Computed values

At the DFT (r2SCAN) level, ZnTe (P6422, no. 181) (+2.25% biaxial strain in the (0001) plane, other dimensions held) shows a strain-induced change in total energy of 8.104 meV per atom and an average of the two in-plane principal stresses (tension taken as positive) of 2.472 GPa.